First-principles data

## K3CdF6 (P21/c)
r2SCAN meta-GGA results
calculated energy gap Eg in the insulating spin channel: 6.41 eV

## Cu3BrF4 (C2/c)
r2SCAN meta-GGA results
calculated energy gap Eg in the insulating spin channel: 2.77 eV

## Na4NiCo3O8 (R-3m)
r²SCAN+U results
calculated energy gap Eg in the insulating spin channel: 2.86 eV

## NpMn2Li3Se6 (C2/m)
r2SCAN meta-GGA results
calculated energy gap Eg in the insulating spin channel: 2.21 eV

## Sn2Co3S2 (R-3m)
r2SCAN meta-GGA results
calculated energy gap Eg in the insulating spin channel: 0.68 eV

## VSr2S4 (Pnma)
r2SCAN meta-GGA results
calculated energy gap Eg in the insulating spin channel: 2.13 eV

## InPbAg2Cl8 (P2/m)
r²SCAN+rVV10 results
calculated energy gap Eg in the insulating spin channel: 2.68 eV

## PaCe4S10 (I4/m)
r2SCAN meta-GGA results
calculated energy gap Eg in the insulating spin channel: 1.10 eV

## InFe3Sr4O12 (Im-3m)
r²SCAN+U results
calculated energy gap Eg in the insulating spin channel: 1.57 eV

## Na3Mn3USe8 (R-3m)
r2SCAN meta-GGA results
calculated energy gap Eg in the insulating spin channel: 2.03 eV

## Pu3InLi3S8 (R-3m)
r2SCAN meta-GGA results
calculated energy gap Eg in the insulating spin channel: 2.13 eV

## MnOF (Pm)
r²SCAN+U results
calculated energy gap Eg in the insulating spin channel: 1.60 eV

## MnLi4I6F (F-43m)
r²SCAN+U+rVV10 results
calculated energy gap Eg in the insulating spin channel: 3.17 eV

## EuBN2 (R-3c)
r2SCAN meta-GGA results
calculated energy gap Eg in the insulating spin channel: 3.71 eV

## PaSr2H8 (Immm)
r2SCAN meta-GGA results
calculated energy gap Eg in the insulating spin channel: 2.32 eV

## CsCu3MnSe4 (P21/m)
r2SCAN meta-GGA results
calculated energy gap Eg in the insulating spin channel: 1.93 eV